According to transition-state theory with Eckart tunneling on PBE0-D3(BJ)//ωB97X-D3(BJ), the gas-phase reaction SiCl(CH3)3 + Si(OH)(OSiH3)3 → Si(CH3)3(OSi(OSiH3)3) + HCl (second reactant: a molecular model of a lone silanol; surface modeled: silica) (remark: not checked against measurements) has a log₁₀[k∞(100 °C)/(cm³ molec⁻¹ s⁻¹)] of -30.6, a log₁₀[k∞(200 °C)/(cm³ molec⁻¹ s⁻¹)] of -27.6, a log₁₀[k∞(300 °C)/(cm³ molec⁻¹ s⁻¹)] of -25.7 and a log₁₀[k∞(400 °C)/(cm³ molec⁻¹ s⁻¹)] of -24.3.
According to transition-state theory with Eckart tunneling on PW6B95-D3(BJ)//ωB97X-D3(BJ), the addition reaction RuO4 + SiH4 → RuO2(SiH3O)(OH) in the gas phase (remark: not checked against measurements; may be far slower at low pressure) has a log₁₀[k∞(100 °C)/(cm³ molec⁻¹ s⁻¹)] of -16.1, a log₁₀[k∞(200 °C)/(cm³ molec⁻¹ s⁻¹)] of -15.3, a log₁₀[k∞(300 °C)/(cm³ molec⁻¹ s⁻¹)] of -14.7 and a log₁₀[k∞(400 °C)/(cm³ molec⁻¹ s⁻¹)] of -14.3.
At the transition-state theory with Eckart tunneling on r2SCAN-D4//ωB97X-D3(BJ) level, the bimolecular gas-phase exchange BBr3 + Si2H6 → BHBr2 + SiH3SiH2Br (remark: not checked against measurements) shows a log₁₀[k∞(100 °C)/(cm³ molec⁻¹ s⁻¹)] of -25.4, a log₁₀[k∞(200 °C)/(cm³ molec⁻¹ s⁻¹)] of -23.0, a log₁₀[k∞(300 °C)/(cm³ molec⁻¹ s⁻¹)] of -21.5 and a log₁₀[k∞(400 °C)/(cm³ molec⁻¹ s⁻¹)] of -20.4.
At the transition-state theory with Eckart tunneling on PW6B95-D3(BJ)//ωB97X-D3(BJ) level, the gas-phase metathesis of WCl5 with SiH3N(CH3)2 to form W(N(CH3)2)Cl4 and SiH3Cl (remark: not checked against measurements; overstated, as the saddle lies below the reactants; strong spin-orbit coupling is left out) shows a log₁₀[k∞(100 °C)/(cm³ molec⁻¹ s⁻¹)] of -15.9, a log₁₀[k∞(200 °C)/(cm³ molec⁻¹ s⁻¹)] of -16.0, a log₁₀[k∞(300 °C)/(cm³ molec⁻¹ s⁻¹)] of -16.0 and a log₁₀[k∞(400 °C)/(cm³ molec⁻¹ s⁻¹)] of -16.0.
According to transition-state theory with Eckart tunneling on PBE0-D3(BJ)//ωB97X-D3(BJ), the bimolecular gas-phase abstraction step Cl + SiH2I2 → SiHI2 + HCl (remark: a lower saddle may exist; overstated, as the saddle lies below the reactants) has a log₁₀[k∞(100 °C)/(cm³ molec⁻¹ s⁻¹)] of -10.4, a log₁₀[k∞(200 °C)/(cm³ molec⁻¹ s⁻¹)] of -10.6, a log₁₀[k∞(300 °C)/(cm³ molec⁻¹ s⁻¹)] of -10.7 and a log₁₀[k∞(400 °C)/(cm³ molec⁻¹ s⁻¹)] of -10.8.
According to transition-state theory with Eckart tunneling on PBE0-D3(BJ)//ωB97X-D3(BJ), the vapor-phase conversion of TaCl5 to Ta(CH3N(CH3)NH)Cl4 by protonolysis with (CH3)2NNH2 (byproduct HCl) (remark: the same calculation in ωB97M-V missed its lab check on rates) has a log₁₀[k∞(100 °C)/(cm³ molec⁻¹ s⁻¹)] of -14.3, a log₁₀[k∞(200 °C)/(cm³ molec⁻¹ s⁻¹)] of -14.5, a log₁₀[k∞(300 °C)/(cm³ molec⁻¹ s⁻¹)] of -14.5 and a log₁₀[k∞(400 °C)/(cm³ molec⁻¹ s⁻¹)] of -14.6.
According to transition-state theory with Eckart tunneling on r2SCAN-D4//ωB97X-D3(BJ), the gas-phase protolysis SiH(CH3)3 + HCOOH → SiH(CH3)2(OCHO) + CH4 (remark: the same calculation in ωB97M-V missed its lab check on rates) has a log₁₀[k∞(100 °C)/(cm³ molec⁻¹ s⁻¹)] of -34.3, a log₁₀[k∞(200 °C)/(cm³ molec⁻¹ s⁻¹)] of -30.2, a log₁₀[k∞(300 °C)/(cm³ molec⁻¹ s⁻¹)] of -27.5 and a log₁₀[k∞(400 °C)/(cm³ molec⁻¹ s⁻¹)] of -25.6.
At the transition-state theory with Eckart tunneling on ωB97M-V//ωB97X-D3(BJ) level, the vapor-phase conversion of RhCl(CO)2 to Rh(CH3CH(CH3)O)(CO)2 by protonolysis with CH3CH(CH3)OH (byproduct HCl) (remark: this method missed its lab check on rates) shows a log₁₀[k∞(100 °C)/(cm³ molec⁻¹ s⁻¹)] of -19.6, a log₁₀[k∞(200 °C)/(cm³ molec⁻¹ s⁻¹)] of -18.8, a log₁₀[k∞(300 °C)/(cm³ molec⁻¹ s⁻¹)] of -18.3 and a log₁₀[k∞(400 °C)/(cm³ molec⁻¹ s⁻¹)] of -17.9.
At the transition-state theory with Eckart tunneling on PBE0-D3(BJ)//ωB97X-D3(BJ) level, the gas-phase oxidative addition of H2O to Ir(CH2CHCH2)(CO)3 to form IrH(CH2CHCH2)(OH)(CO)3 (remark: the same calculation in ωB97M-V missed its lab check on rates; may be far slower at low pressure) shows a log₁₀[k∞(100 °C)/(cm³ molec⁻¹ s⁻¹)] of -39.3, a log₁₀[k∞(200 °C)/(cm³ molec⁻¹ s⁻¹)] of -33.9, a log₁₀[k∞(300 °C)/(cm³ molec⁻¹ s⁻¹)] of -30.2 and a log₁₀[k∞(400 °C)/(cm³ molec⁻¹ s⁻¹)] of -27.7.
At the transition-state theory with Eckart tunneling on PBE0-D3(BJ)//ωB97X-D3(BJ) level, the gas-phase ligand exchange Al(CH3)2Cl + SiH2Cl2 → Al(CH3)Cl2 + SiH2ClCH3 (remark: not checked against measurements) shows a log₁₀[k∞(100 °C)/(cm³ molec⁻¹ s⁻¹)] of -24.9, a log₁₀[k∞(200 °C)/(cm³ molec⁻¹ s⁻¹)] of -22.9, a log₁₀[k∞(300 °C)/(cm³ molec⁻¹ s⁻¹)] of -21.5 and a log₁₀[k∞(400 °C)/(cm³ molec⁻¹ s⁻¹)] of -20.5.
According to transition-state theory with Eckart tunneling on PW6B95-D3(BJ)//ωB97X-D3(BJ), the gas-phase reaction Al(CH3)3 + SiF(OH)(OSiH3)2 → Al(OSiF(OSiH3)2)(CH3)2 + CH4 (second reactant: a molecular model of a silanol beside a fluoride; surface modeled: silica) (remark: not checked against measurements; overstated, as the saddle lies below the reactants) has a log₁₀[k∞(100 °C)/(cm³ molec⁻¹ s⁻¹)] of -12.5, a log₁₀[k∞(200 °C)/(cm³ molec⁻¹ s⁻¹)] of -13.3, a log₁₀[k∞(300 °C)/(cm³ molec⁻¹ s⁻¹)] of -13.8 and a log₁₀[k∞(400 °C)/(cm³ molec⁻¹ s⁻¹)] of -14.1.
At the transition-state theory with Eckart tunneling on ωB97M-V//ωB97X-D3(BJ) level, the vapor-phase conversion of WCl5 to W(CH3CH(CH3)O)Cl4 by protonolysis with CH3CH(CH3)OH (byproduct HCl) (remark: this method missed its lab check on rates; overstated, as the saddle lies below the reactants; strong spin-orbit coupling is left out) shows a log₁₀[k∞(100 °C)/(cm³ molec⁻¹ s⁻¹)] of -12.7, a log₁₀[k∞(200 °C)/(cm³ molec⁻¹ s⁻¹)] of -13.2, a log₁₀[k∞(300 °C)/(cm³ molec⁻¹ s⁻¹)] of -13.5 and a log₁₀[k∞(400 °C)/(cm³ molec⁻¹ s⁻¹)] of -13.7.
According to transition-state theory with Eckart tunneling on ωB97M-V//ωB97X-D3(BJ), gas-phase ligand exchange between Co(acac)2 and AlH3 to give CoH(acac) and AlH2(acac) (acac: acetylacetonate) (remark: not checked against measurements; in ωB97M-V at 300 °C it's limited by collisions, so only an upper bound; one step's saddle wasn't found in DFT; overstated, as the saddle lies below the reactants) has a log₁₀[k∞(100 °C)/(cm³ molec⁻¹ s⁻¹)] of -9.4, a log₁₀[k∞(200 °C)/(cm³ molec⁻¹ s⁻¹)] of -9.3, a log₁₀[k∞(300 °C)/(cm³ molec⁻¹ s⁻¹)] of -9.3 and a log₁₀[k∞(400 °C)/(cm³ molec⁻¹ s⁻¹)] of -9.2.
According to transition-state theory with Eckart tunneling on PBE0-D3(BJ)//ωB97X-D3(BJ), the gas-phase reaction HfI4 + cyclo[OSiH2OSiH2] → Hf(OSiH2OSiH2I)I3 (second reactant: a molecular model of a siloxane ring of two Si; surface modeled: silica) (remark: not checked against measurements; overstated, as the saddle lies below the reactants) has a log₁₀[k∞(100 °C)/(cm³ molec⁻¹ s⁻¹)] of -9.6, a log₁₀[k∞(200 °C)/(cm³ molec⁻¹ s⁻¹)] of -9.7, a log₁₀[k∞(300 °C)/(cm³ molec⁻¹ s⁻¹)] of -10.2 and a log₁₀[k∞(400 °C)/(cm³ molec⁻¹ s⁻¹)] of -10.7.
According to transition-state theory with Eckart tunneling on ωB97M-V//ωB97X-D3(BJ), the gas-phase reaction Si(CH3)3(OCH3) + Si(OOH)(OSiH3)3 → Si(CH3)3(OOSi(OSiH3)3) + CH3OH (second reactant: a molecular model of a hydroperoxide; surface modeled: silica) (remark: not checked against measurements) has a log₁₀[k∞(100 °C)/(cm³ molec⁻¹ s⁻¹)] of -29.2, a log₁₀[k∞(200 °C)/(cm³ molec⁻¹ s⁻¹)] of -26.8, a log₁₀[k∞(300 °C)/(cm³ molec⁻¹ s⁻¹)] of -25.2 and a log₁₀[k∞(400 °C)/(cm³ molec⁻¹ s⁻¹)] of -24.1.
At the transition-state theory with Eckart tunneling on r2SCAN-D4//ωB97X-D3(BJ) level, the gas-phase ligand exchange WH2Cp2 + AlH3 → WH3Cp + AlH2Cp (remark: not checked against measurements; in ωB97M-V at 300 °C it's limited by the products' separation, so only an upper bound; a ground state's spin is unsure; one step's saddle wasn't found in DFT; needs a change of spin, so may be far slower; strong spin-orbit coupling is left out) shows a log10 k (k in cm³ molecule⁻¹ s⁻¹, 100 °C, singlet path, high-pressure limit) of -36.8, a log10 k (k in cm³ molecule⁻¹ s⁻¹, 200 °C, singlet path, high-pressure limit) of -30.0, a log10 k (k in cm³ molecule⁻¹ s⁻¹, 300 °C, singlet path, high-pressure limit) of -25.5 and a log10 k (k in cm³ molecule⁻¹ s⁻¹, 400 °C, singlet path, high-pressure limit) of -22.4.
According to transition-state theory with Eckart tunneling on r2SCAN-D4//ωB97X-D3(BJ), the gas-phase reaction MoOCl4 + SiF(OSiH3)3 → MoOCl3F + SiCl(OSiH3)3 (second reactant: a molecular model of a fluoride; surface modeled: silica) (remark: not checked against measurements) has a log₁₀[k∞(100 °C)/(cm³ molec⁻¹ s⁻¹)] of -28.4, a log₁₀[k∞(200 °C)/(cm³ molec⁻¹ s⁻¹)] of -25.8, a log₁₀[k∞(300 °C)/(cm³ molec⁻¹ s⁻¹)] of -24.0 and a log₁₀[k∞(400 °C)/(cm³ molec⁻¹ s⁻¹)] of -22.8.
At the transition-state theory with Eckart tunneling on r2SCAN-D4//ωB97X-D3(BJ) level, the gas-phase abstraction Ru(EtCp)2 + OH → Ru(cyclo[C(CH2CH2)CHCHCHCH])(EtCp) + H2O (remark: not checked against measurements) shows a log₁₀[k∞(100 °C)/(cm³ molec⁻¹ s⁻¹)] of -9.6, a log₁₀[k∞(200 °C)/(cm³ molec⁻¹ s⁻¹)] of -10.1, a log₁₀[k∞(300 °C)/(cm³ molec⁻¹ s⁻¹)] of -10.6 and a log₁₀[k∞(400 °C)/(cm³ molec⁻¹ s⁻¹)] of -10.9.
According to transition-state theory with Eckart tunneling on r2SCAN-D4//ωB97X-D3(BJ), the gas-phase reaction Ru(EtCp)2 + C6H5OH → Ru(OC6H5)(EtCp) + EtCpH (second reactant: a molecular model of a phenolic hydroxyl; surface modeled: an oxidised carbon mask, or a resist; EtCpH: 1-ethylcyclopentadiene) (remark: not checked against measurements) has a log₁₀[k∞(100 °C)/(cm³ molec⁻¹ s⁻¹)] of -37.7, a log₁₀[k∞(200 °C)/(cm³ molec⁻¹ s⁻¹)] of -32.7, a log₁₀[k∞(300 °C)/(cm³ molec⁻¹ s⁻¹)] of -29.7 and a log₁₀[k∞(400 °C)/(cm³ molec⁻¹ s⁻¹)] of -27.6.
At the transition-state theory with Eckart tunneling on PBE0-D3(BJ)//ωB97X-D3(BJ) level, the addition reaction MoO2Br2 + Si2H6 → MoO(SiH3O)(SiH3)Br2 in the gas phase (remark: not checked against measurements; may be far slower at low pressure) shows a log₁₀[k∞(100 °C)/(cm³ molec⁻¹ s⁻¹)] of -33.3, a log₁₀[k∞(200 °C)/(cm³ molec⁻¹ s⁻¹)] of -29.4, a log₁₀[k∞(300 °C)/(cm³ molec⁻¹ s⁻¹)] of -26.9 and a log₁₀[k∞(400 °C)/(cm³ molec⁻¹ s⁻¹)] of -25.1.
At the transition-state theory with Eckart tunneling on r2SCAN-D4//ωB97X-D3(BJ) level, the gas-phase abstraction Ir(MeCp)(cod) + CH3 → Ir(cyclo[C(CH2)CHCHCHCH])(cod) + CH4 (cod: 1,5-cyclooctadiene) (remark: not checked against measurements) shows a log₁₀[k∞(100 °C)/(cm³ molec⁻¹ s⁻¹)] of -16.9, a log₁₀[k∞(200 °C)/(cm³ molec⁻¹ s⁻¹)] of -16.4, a log₁₀[k∞(300 °C)/(cm³ molec⁻¹ s⁻¹)] of -16.0 and a log₁₀[k∞(400 °C)/(cm³ molec⁻¹ s⁻¹)] of -15.6.
According to transition-state theory with Eckart tunneling on r2SCAN-D4//ωB97X-D3(BJ), the gas-phase reaction Ru(cyclo[CHCHCHCHN])(EtCp) + C6H5OH → Ru(OC6H5)(EtCp) + cyclo[CHCHCHCHNH] (second reactant: a molecular model of a phenolic hydroxyl; surface modeled: an oxidised carbon mask, or a resist) (remark: not checked against measurements) has a log₁₀[k∞(100 °C)/(cm³ molec⁻¹ s⁻¹)] of -25.7, a log₁₀[k∞(200 °C)/(cm³ molec⁻¹ s⁻¹)] of -23.6, a log₁₀[k∞(300 °C)/(cm³ molec⁻¹ s⁻¹)] of -22.2 and a log₁₀[k∞(400 °C)/(cm³ molec⁻¹ s⁻¹)] of -21.3.
At the transition-state theory with Eckart tunneling on PW6B95-D3(BJ)//ωB97X-D3(BJ) level, the addition reaction WOF4 + BH3 → WH(BH2O)F4 in the gas phase (remark: not checked against measurements; overstated, as the saddle lies below the reactants; may be far slower at low pressure) shows a log₁₀[k∞(100 °C)/(cm³ molec⁻¹ s⁻¹)] of -12.7, a log₁₀[k∞(200 °C)/(cm³ molec⁻¹ s⁻¹)] of -12.7, a log₁₀[k∞(300 °C)/(cm³ molec⁻¹ s⁻¹)] of -12.8 and a log₁₀[k∞(400 °C)/(cm³ molec⁻¹ s⁻¹)] of -12.7.
According to transition-state theory with Eckart tunneling on PW6B95-D3(BJ)//ωB97X-D3(BJ), the insertion channel of the gas-phase SiF2 + SiH3N(CH3)2 reaction leading to CH3N(CH3)SiH2SiHF2 (remark: the same calculation in ωB97M-V missed its lab check on rates; may be far slower at low pressure) has a log₁₀[k∞(100 °C)/(cm³ molec⁻¹ s⁻¹)] of -23.2, a log₁₀[k∞(200 °C)/(cm³ molec⁻¹ s⁻¹)] of -21.5, a log₁₀[k∞(300 °C)/(cm³ molec⁻¹ s⁻¹)] of -20.3 and a log₁₀[k∞(400 °C)/(cm³ molec⁻¹ s⁻¹)] of -19.4.
According to transition-state theory with Eckart tunneling on CCSD(T)//ωB97X-D3(BJ), the bimolecular gas-phase exchange SiCl(CH3)3 + BH3 → SiH(CH3)3 + BH2Cl (remark: not checked against measurements) has a log₁₀[k∞(100 °C)/(cm³ molec⁻¹ s⁻¹)] of -22.0, a log₁₀[k∞(200 °C)/(cm³ molec⁻¹ s⁻¹)] of -20.2, a log₁₀[k∞(300 °C)/(cm³ molec⁻¹ s⁻¹)] of -19.0 and a log₁₀[k∞(400 °C)/(cm³ molec⁻¹ s⁻¹)] of -18.1.
At the transition-state theory with Eckart tunneling on ωB97M-V//ωB97X-D3(BJ) level, the gas-phase abstraction SiH3I + H → SiH3 + HI shows a log₁₀[k∞(100 °C)/(cm³ molec⁻¹ s⁻¹)] of -14.1, a log₁₀[k∞(200 °C)/(cm³ molec⁻¹ s⁻¹)] of -13.1, a log₁₀[k∞(300 °C)/(cm³ molec⁻¹ s⁻¹)] of -12.5 and a log₁₀[k∞(400 °C)/(cm³ molec⁻¹ s⁻¹)] of -12.0.
According to transition-state theory with Eckart tunneling on PBE0-D3(BJ)//ωB97X-D3(BJ), the gas-phase oxidative addition of CH4 to Ru(CO)3 to form RuH(CH3)(CO)3 (remark: the same calculation in ωB97M-V missed its lab check on rates; part of the path wasn't followed, so the barrier may be higher; overstated, as the saddle lies below the reactants; may be far slower at low pressure) has a log₁₀[k∞(100 °C)/(cm³ molec⁻¹ s⁻¹)] of -13.0, a log₁₀[k∞(200 °C)/(cm³ molec⁻¹ s⁻¹)] of -13.0, a log₁₀[k∞(300 °C)/(cm³ molec⁻¹ s⁻¹)] of -13.0 and a log₁₀[k∞(400 °C)/(cm³ molec⁻¹ s⁻¹)] of -12.9.
According to transition-state theory with Eckart tunneling on PBE0-D3(BJ)//ωB97X-D3(BJ), the gas-phase reaction Al(CH3)3 + Si(OH)(NH2)3 → Al(OSi(NH2)3)(CH3)2 + CH4 (second reactant: a molecular model of a silanol on nitride; surface modeled: silicon nitride) (remark: not checked against measurements; overstated, as the saddle lies below the reactants) has a log₁₀[k∞(100 °C)/(cm³ molec⁻¹ s⁻¹)] of -10.3, a log₁₀[k∞(200 °C)/(cm³ molec⁻¹ s⁻¹)] of -11.3, a log₁₀[k∞(300 °C)/(cm³ molec⁻¹ s⁻¹)] of -12.0 and a log₁₀[k∞(400 °C)/(cm³ molec⁻¹ s⁻¹)] of -12.5.
At the transition-state theory with Eckart tunneling on r2SCAN-D4//ωB97X-D3(BJ) level, the gas-phase reaction HfCp2Cl2 + cyclo[NHSiH2NHSiH2] → Hf(NHSiH2NHSiH2(cyclo[CHCHCHCHCH]))CpCl2 (second reactant: a molecular model of a silazane ring of two Si; surface modeled: silicon nitride) (remark: not checked against measurements; a structure keeps a stray imaginary mode) shows a log₁₀[k∞(100 °C)/(cm³ molec⁻¹ s⁻¹)] of -28.5, a log₁₀[k∞(200 °C)/(cm³ molec⁻¹ s⁻¹)] of -25.9, a log₁₀[k∞(300 °C)/(cm³ molec⁻¹ s⁻¹)] of -24.1 and a log₁₀[k∞(400 °C)/(cm³ molec⁻¹ s⁻¹)] of -22.9.
According to transition-state theory with Eckart tunneling on PBE0-D3(BJ)//ωB97X-D3(BJ), the gas-phase ligand exchange SiHCl3 + AlH3 → SiH2Cl2 + AlH2Cl (remark: not checked against measurements; overstated, as the saddle lies below the reactants) has a log₁₀[k∞(100 °C)/(cm³ molec⁻¹ s⁻¹)] of -13.1, a log₁₀[k∞(200 °C)/(cm³ molec⁻¹ s⁻¹)] of -13.1, a log₁₀[k∞(300 °C)/(cm³ molec⁻¹ s⁻¹)] of -13.2 and a log₁₀[k∞(400 °C)/(cm³ molec⁻¹ s⁻¹)] of -13.2.
At the transition-state theory with Eckart tunneling on ωB97M-V//ωB97X-D3(BJ) level, the abstraction reaction Al(CH3)2Cl + OH → Al(CH2)(CH3)Cl + H2O in the gas phase (remark: in ωB97M-V at 300 °C it's limited by collisions, so only an upper bound; overstated, as the saddle lies below the reactants; the pair may be trapped as a complex) shows a log₁₀[k∞(100 °C)/(cm³ molec⁻¹ s⁻¹)] of -9.2, a log₁₀[k∞(200 °C)/(cm³ molec⁻¹ s⁻¹)] of -9.2, a log₁₀[k∞(300 °C)/(cm³ molec⁻¹ s⁻¹)] of -9.1 and a log₁₀[k∞(400 °C)/(cm³ molec⁻¹ s⁻¹)] of -9.1.
According to transition-state theory with Eckart tunneling on PW6B95-D3(BJ)//ωB97X-D3(BJ), the Nb((CH3)3CN)(N(CH3)2)3 + SiH4 → Nb((CH3)3CNH)(N(CH3)2)3(SiH3) addition channel in the gas phase (remark: not checked against measurements; may be far slower at low pressure) has a log₁₀[k∞(100 °C)/(cm³ molec⁻¹ s⁻¹)] of -29.7, a log₁₀[k∞(200 °C)/(cm³ molec⁻¹ s⁻¹)] of -26.2, a log₁₀[k∞(300 °C)/(cm³ molec⁻¹ s⁻¹)] of -23.9 and a log₁₀[k∞(400 °C)/(cm³ molec⁻¹ s⁻¹)] of -22.2.